Within PBEsol, orthorhombic Sb₂Fe₂P₃Cl₃ (Pmm2) is found to have a mean atomic volume of 19.7 Å³/atom.